Calculations on the Zn–Li complex (Zn_Ga–Li_Ga) in gallium nitride GaN with HSE06 (remark: the host may rearrange around Li_Ga–Zn_Ga(0)) yield a net spin moment at charge 0 of 1 μ_B.
Calculations on an oxygen divacancy (Vac_O–Vac_O) in monoclinic HfO2 with HSE06 yield a net spin moment at charge -3 of 1 μ_B.
Calculations on a divacancy (V2) (Vac_Si–Vac_Si) in Si with HSE06 (remark: another spin is within 0.1 eV) yield a net spin moment at charge -1 of 1 μ_B.
Calculations on the N–Ti complex (N_i–Ti_Si) in 4H-CSi with HSE06 (remark: Ti_Si–N_i can rearrange into a lower defect) yield a net spin moment at charge +2 of 1 μ_B, a net spin moment at charge 0 of 1 μ_B and a net spin moment at charge -1 of 0 μ_B.
Calculations on the Hf–Hf complex (Hf_Al–Hf_Al) in theta-Al2O3 (C2/m, monoclinic) with HSE06 yield a net spin moment at charge +2 of 0 μ_B, a net spin moment at charge +1 of 1 μ_B and a net spin moment at charge 0 of 0 μ_B.
With HSE06, we obtain for W on Hf's site next to Y on Hf's site in HfZrO4 (Pc) (an ordered alloy) (remark: some electrons of W_Hf–Y_Hf(-4) may be the host's own) a net spin moment at charge -4 of 1 μ_B.
Calculations on the S–In complex (S_O–In_Ga) in monoclinic Ga2O3 with HSE06 (remark: In_Ga–S_O(+4) may not be converged) yield a net spin moment at charge +4 of 0 μ_B.
Calculations on the vacancy–Hf complex (Vac_Si–Hf_Si) in alpha-quartz O2Si with HSE06 (remark: a lower state of Hf_Si–v_Si(+1) may be missing; Hf_Si–v_Si can rearrange into a lower defect) yield a net spin moment at charge +1 of 1 μ_B.
With HSE06, we obtain for the vacancy–F complex (Vac_S–F_S) in molybdenite (MoS2) (P63/mmc, hexagonal) (remark: F_S–v_S(+1) has its parts in two layers) a net spin moment at charge +1 of 0 μ_B.
With HSE06, we obtain for Mg on In's site in zinc-blende InP (F-43m) a net spin moment at charge -1 of 0 μ_B.
With HSE06, we obtain for the Si–Si complex (Si_As–Si_As) in cubic AsB a net spin moment at charge -1 of 1 μ_B and a net spin moment at charge -2 of 0 μ_B.
Calculations on the vacancy–Mg complex (Vac_N–Mg_B) in hexagonal BN with HSE06 yield a net spin moment at charge +1 of 1 μ_B, a net spin moment at charge 0 of 0 μ_B, a net spin moment at charge -1 of 1 μ_B and a net spin moment at charge -2 of 0 μ_B.
With HSE06, we obtain for the vacancy–Cl complex (Vac_Zr–Cl_O) in baddeleyite (O2Zr) (remark: Cl_O–v_Zr can rearrange into a lower defect) a net spin moment at charge -1 of 0 μ_B and a net spin moment at charge -3 of 0 μ_B.
Calculations on the O–W complex (O_i–W_In) in bixbyite In2O3 with HSE06 yield a net spin moment at charge +3 of 0 μ_B and a net spin moment at charge +1 of 0 μ_B.
Calculations on a substitutional As impurity in Ge with HSE06 yield a net spin moment at charge +1 of 0 μ_B.
With HSE06, we obtain for the N–N complex (N_Se–N_Se) in zinc selenide ZnSe (remark: the host may rearrange around N_Se–N_Se(+2)) a net spin moment at charge +2 of 0 μ_B.
With HSE06, we obtain for Cu at the Zn position in zinc oxide ZnO a net spin moment at charge +1 of 2 μ_B and a net spin moment at charge 0 of 1 μ_B.
With HSE06, we obtain for Li on Zn's site next to a vacancy of Ga in InGaZnO4 (P2/m) (an ordered alloy) (remark: Li_Zn–v_Ga(-3) can rearrange into a lower defect; Li_Zn–v_Ga can rearrange into a lower defect) a net spin moment at charge -3 of 1 μ_B.
With HSE06, we obtain for the vacancy–Ca complex (Vac_Al–Ca_Al) in aluminum nitride AlN (remark: Ca_Al–v_Al(+1) can rearrange into a lower defect; the host may rearrange around Ca_Al–v_Al(+1); Ca_Al–v_Al can rearrange into a lower defect) a net spin moment at charge +1 of 1 μ_B.